{"compound": "amorphous In-Zn-O with In:Zn = 2:1", "system": "In atom (bonded to 5 O; to 6 O without the defect; 3.30 Å from the defect) at interstitial H (charge -1; as H on metal; nearest metals Zn at 1.7 Å, In at 2.0 Å, Zn at 2.7 Å, In at 2.8 Å and In at 3.2 Å)", "method": "r2SCAN", "remark": "not checked against measurements; a learned potential made the glass; usually not the lowest form at this charge; without the cell's charged background, about 0.2 eV higher per unit of positive charge; with the core hole its sign may differ", "initial-state In 1s binding energy relative to the average for indium in the defect-free film [eV]": -0.27, "In 1s binding energy shift in the initial-state approximation, relative to the same atom without the defect [eV]": -0.09}
{"compound": "amorphous InGaZnO4", "system": "In atom (bonded to 5 O; to 6 O without the defect; 2.48 Å from the defect) at an O vacancy (charge +2; the missing O was bonded to 1 In, 1 Ga and 1 Zn; nearest metals Zn at 2.0 Å, Ga at 2.3 Å, In at 2.5 Å, Ga at 3.1 Å and Ga at 3.3 Å)", "method": "r2SCAN", "remark": "not checked against measurements; a learned potential made the glass; without the cell's charged background, about 0.2 eV higher per unit of positive charge; with the core hole its sign may differ", "initial-state In 1s binding energy relative to the average for indium in the defect-free film [eV]": 0.22, "In 1s binding energy shift in the initial-state approximation, relative to the same atom without the defect [eV]": 0.72}
{"compound": "amorphous In-Ga-Zn oxide (In:Ga:Zn = 10:1:1)", "system": "In atom (with a share of the trapped electrons; neighbours O at 2.19, 2.23, 2.27, 2.34 and 2.53 Å; nearest metal In at 2.77 Å; 3.47 Å from the defect) at interstitial H (charge -1; as a hydroxyl; nearest metals In at 2.5 Å, In at 2.6 Å, In at 2.8 Å, In at 2.8 Å and Zn at 3.4 Å)", "method": "r2SCAN", "remark": "not checked against measurements; a learned potential made the glass; it may ionize in a larger cell; metals trap two of the electrons, and in HSE06 such forms are almost never as stable as charge +1; without the cell's charged background, about 0.2 eV higher per unit of positive charge; with the core hole its sign may differ", "initial-state In 1s binding energy relative to the average for indium in the defect-free film [eV]": 0.41, "In 1s binding energy shift in the initial-state approximation, relative to the same atom without the defect [eV]": 0.03}
{"compound": "In₂O₃ in the amorphous state", "system": "In atom (bonded to 6 O; 3.56 Å from the defect) at interstitial H (charge -1; as a hydroxyl; nearest metals In at 2.3 Å, In at 2.6 Å, In at 2.7 Å, In at 2.8 Å and In at 3.0 Å)", "method": "r2SCAN", "remark": "not checked against measurements; a learned potential made the glass; it may ionize in a larger cell; metals trap two of the electrons, and in HSE06 such forms are almost never as stable as charge +1; includes a lasting rearrangement of the glass; without the cell's charged background, about 0.2 eV higher per unit of positive charge; with the core hole its sign may differ", "initial-state In 1s binding energy relative to the average for indium in the defect-free film [eV]": 0.10, "In 1s binding energy shift in the initial-state approximation, relative to the same atom without the defect [eV]": 0.28}
{"compound": "amorphous mixed oxide of indium, gallium and zinc in the atomic proportions 4:2:3", "system": "In atom (bonded to 5 O; 3.18 Å from the defect) at interstitial H (charge -1; as H on metal; nearest metals Zn at 1.7 Å, Zn at 1.8 Å, In at 2.4 Å, In at 3.2 Å and Ga at 3.2 Å)", "method": "r2SCAN", "remark": "not checked against measurements; a learned potential made the glass; usually not the lowest form at this charge; includes a lasting rearrangement of the glass; without the cell's charged background, about 0.2 eV higher per unit of positive charge; with the core hole its sign may differ", "initial-state In 1s binding energy relative to the average for indium in the defect-free film [eV]": -0.03, "In 1s binding energy shift in the initial-state approximation, relative to the same atom without the defect [eV]": -0.22}
{"compound": "amorphous In-Ga-O with In:Ga = 2:1", "system": "In atom (bonded to 6 O; to 7 O without the defect; 2.65 Å from the defect) at interstitial H (charge -1; as a hydroxyl; nearest metals Ga at 2.4 Å, In at 2.6 Å, In at 2.6 Å, Ga at 2.8 Å and In at 2.9 Å)", "method": "r2SCAN", "remark": "not checked against measurements; a learned potential made the glass; metals trap two of the electrons, and in HSE06 such forms are almost never as stable as charge +1; without the cell's charged background, about 0.2 eV higher per unit of positive charge; with the core hole its sign may differ", "initial-state In 1s binding energy relative to the average for indium in the defect-free film [eV]": 0.29, "In 1s binding energy shift in the initial-state approximation, relative to the same atom without the defect [eV]": 0.27}
{"compound": "amorphous In-Zn-O with In:Zn = 1:1", "system": "In atom (bonded to 5 O and 1 H; to 5 O without the defect; 1.82 Å from the defect) at an O vacancy holding two H (charge 0; as two H on metals; the missing O was bonded to 4 In; nearest metals In at 2.1 Å, In at 2.2 Å, In at 2.2 Å, In at 2.3 Å and Zn at 3.5 Å)", "method": "r2SCAN", "remark": "not checked against measurements; a learned potential made the glass; with the core hole its sign may differ", "initial-state In 1s binding energy relative to the average for indium in the defect-free film [eV]": 0.12, "In 1s binding energy shift in the initial-state approximation, relative to the same atom without the defect [eV]": 0.01}
{"compound": "amorphous In-Ga-Zn oxide (In:Ga:Zn = 1:2:1)", "system": "In atom (bonded to 5 O; 3.06 Å from the defect) at an O vacancy (charge 0; the missing O was bonded to 1 In and 2 Ga; nearest metals In at 1.6 Å, Ga at 1.7 Å, Ga at 2.9 Å, In at 3.1 Å and Zn at 3.4 Å)", "method": "r2SCAN", "remark": "not checked against measurements; a learned potential made the glass; includes a lasting rearrangement of the glass; with the core hole its sign may differ", "initial-state In 1s binding energy relative to the average for indium in the defect-free film [eV]": 0.47, "In 1s binding energy shift in the initial-state approximation, relative to the same atom without the defect [eV]": -0.05}
{"compound": "amorphous mixed oxide of indium, gallium and zinc in the atomic proportions 5:1:3", "system": "In atom (bonded to 5 O; 3.46 Å from the defect) at interstitial H (charge -1; as H on metal; nearest metals Zn at 1.7 Å, In at 1.9 Å, In at 2.9 Å, Zn at 3.1 Å and In at 3.5 Å)", "method": "r2SCAN", "remark": "not checked against measurements; a learned potential made the glass; usually not the lowest form at this charge; includes a lasting rearrangement of the glass; without the cell's charged background, about 0.2 eV higher per unit of positive charge; with the core hole its sign may differ", "initial-state In 1s binding energy relative to the average for indium in the defect-free film [eV]": -0.23, "In 1s binding energy shift in the initial-state approximation, relative to the same atom without the defect [eV]": 0.15}
{"compound": "amorphous mixed oxide of indium, gallium and zinc in the atomic proportions 1:4:1", "system": "In atom (bonded to 6 O; 2.25 Å from the defect) at an O vacancy holding one H (charge +1; as H on metal; the missing O was bonded to 1 In and 2 Ga; nearest metals Ga at 1.7 Å, Ga at 1.9 Å, In at 2.2 Å, Ga at 3.4 Å and In at 3.4 Å)", "method": "r2SCAN", "remark": "not checked against measurements; a learned potential made the glass; without the cell's charged background, about 0.2 eV higher per unit of positive charge; with the core hole its sign may differ", "initial-state In 1s binding energy relative to the average for indium in the defect-free film [eV]": 0.05, "In 1s binding energy shift in the initial-state approximation, relative to the same atom without the defect [eV]": 0.37}
{"compound": "amorphous In-Ga-Zn oxide (In:Ga:Zn = 2:1:1)", "system": "In atom (bonded to 4 O; to 6 O without the defect; 2.68 Å from the defect) at an O vacancy (charge +2; the missing O was bonded to 2 In and 1 Ga; nearest metals In at 2.2 Å, Ga at 2.7 Å, Zn at 2.7 Å, In at 2.7 Å and Zn at 3.0 Å)", "method": "r2SCAN", "remark": "not checked against measurements; a learned potential made the glass; without the cell's charged background, about 0.2 eV higher per unit of positive charge; with the core hole its sign may differ", "initial-state In 1s binding energy relative to the average for indium in the defect-free film [eV]": 0.48, "In 1s binding energy shift in the initial-state approximation, relative to the same atom without the defect [eV]": 0.36}
{"compound": "amorphous In-Ga-O with In:Ga = 3:1", "system": "In atom (bonded to 6 O; 3.66 Å from the defect) at interstitial H (charge -1; as H on metal; nearest metals In at 1.8 Å, In at 2.0 Å, Ga at 3.3 Å, Ga at 3.4 Å and Ga at 3.5 Å)", "method": "r2SCAN", "remark": "not checked against measurements; a learned potential made the glass; usually not the lowest form at this charge; includes a lasting rearrangement of the glass; without the cell's charged background, about 0.2 eV higher per unit of positive charge; with the core hole its sign may differ", "initial-state In 1s binding energy relative to the average for indium in the defect-free film [eV]": -0.36, "In 1s binding energy shift in the initial-state approximation, relative to the same atom without the defect [eV]": -0.42}
{"compound": "amorphous In-Ga-Zn oxide (In:Ga:Zn = 3:1:1)", "system": "In atom (neighbours O at 2.12, 2.13, 2.14, 2.17, 2.28 and 2.32 Å; nearest metal In at 3.05 Å; 2.68 Å from the defect) at interstitial H (charge +1; as a hydroxyl; nearest metals In at 2.6 Å, Zn at 2.7 Å, In at 2.7 Å, Ga at 2.7 Å and In at 2.8 Å)", "method": "r2SCAN", "remark": "not checked against measurements; a learned potential made the glass; without the cell's charged background, about 0.2 eV higher per unit of positive charge; with the core hole its sign may differ", "initial-state In 1s binding energy relative to the average for indium in the defect-free film [eV]": 0.29, "In 1s binding energy shift in the initial-state approximation, relative to the same atom without the defect [eV]": 0.27}
{"compound": "amorphous In-Zn-O with In:Zn = 5:1", "system": "In atom (neighbours O at 2.12, 2.15, 2.20, 2.21 and 2.30 Å; nearest metal In at 3.16 Å; 3.34 Å from the defect) at an O vacancy (charge +2; the missing O was bonded to 3 In; nearest metals In at 2.0 Å, In at 2.3 Å, In at 2.7 Å, In at 3.2 Å and In at 3.3 Å)", "method": "r2SCAN", "remark": "not checked against measurements; a learned potential made the glass; without the cell's charged background, about 0.2 eV higher per unit of positive charge; with the core hole its sign may differ", "initial-state In 1s binding energy relative to the average for indium in the defect-free film [eV]": 0.62, "In 1s binding energy shift in the initial-state approximation, relative to the same atom without the defect [eV]": 0.60}
{"compound": "amorphous mixed oxide of indium, gallium and zinc in the atomic proportions 3:1:2", "system": "In atom (bonded to 4 O; 3.01 Å from the defect) at interstitial H (charge +1; as a hydroxyl; nearest metals Ga at 2.4 Å, In at 2.6 Å, In at 2.6 Å, Zn at 2.7 Å and In at 2.8 Å)", "method": "r2SCAN", "remark": "not checked against measurements; a learned potential made the glass; without the cell's charged background, about 0.2 eV higher per unit of positive charge; with the core hole its sign may differ", "initial-state In 1s binding energy relative to the average for indium in the defect-free film [eV]": 0.29, "In 1s binding energy shift in the initial-state approximation, relative to the same atom without the defect [eV]": 0.18}